First-principles data

- m-zirconium(IV) oxide, biaxial ε∥ = -0.75%, (001) plane: MACE-MPA-0 (machine-learned potential) strain energy Es 1.438 meV per atom, average in-plane stress (tensile positive) -2.539 GPa
- tetragonal ordered Al0.5Ga0.5N [P4/mmm]: GGA-PBEsol modulus of rigidity (Hill average) 184.0 GPa, aggregate Young's modulus Y (VRH) 442.9 GPa, elastic stiffness coefficient c11 545.5 GPa, elastic stiffness coefficient c12 28.24 GPa, elastic stiffness coefficient c13 173.5 GPa
- orthorhombic ordered Mg0.5Cd0.5Se0.25Te0.75 [Fmm2], biaxial ε∥ = +0.8%, (001) plane: PET-OMAD-S+D3(BJ) (machine-learned potential) strain energy Es 0.389 meV per atom, average in-plane stress (tensile positive) 0.243 GPa
- Cu2InAlO4 [C2/m]: GGA-PBE (remark: doubtful) mh* (harmonic average over directions) 2.985 m₀
- tetragonal zirconium(IV) silicate [I41/amd], biaxial ε∥ = +1.5%, (100) plane: rev-vdW-DF2 computed band gap 4.34 eV; vs expt.: unstrained ZrSiO4 (body-centred tetragonal, I41/amd): band gap = 6.5 eV (approximate experimental value)
- trigonal Sc2GeSb2Se7 [P-3m1], biaxial ε∥ = -0.75%, (0001) plane: rev-vdW-DF2 average volume per atom 25.1 Å³ per atom
- trigonal CGeSi4 [P3m1]: PET-MAD-S 1.6 (machine-learned potential) lowest Γ-point phonon frequency excluding acoustic modes (imaginary reported as negative) 94.11 cm-1
- tetragonal Ca2Ni2SiO7 [P-421m]: r²SCAN largest atomic spin magnetic moment 1.870 Bohr magnetons
- monoclinic TaWS4 [Cm]: PBE+D3(BJ) average volume per atom 17.9 Å³ per atom
- rhombohedral YAl3O6 [R3], lattice parameters set to InAl3O6 values: GGA-PBE average distance from each atom to its closest neighbor 1.908 Å, mean bond length between the Y site and its 6 nearest neighbours 2.296 Å
- trigonal As3Se2S [P-3m1], P = 15 GPa: GGA-PBEsol unit cell dimension a 3.948 Å, c lattice constant 7.541 Å, calculated density 6.767 g/cm3, average distance from each atom to its closest neighbor 2.589 Å, minimum distance from S to its nearest neighbors 2.549 Å, longest S bond length in the first coordination shell 2.549 Å
- rhombohedral ordered Cd0.5Hg0.5S [R3m], +1% [11-20] uniaxial strain, lateral dimensions fixed: GGA-PBE (remark: without LO-TO splitting) maximum zone-center phonon frequency (no LO-TO splitting) 270 cm-1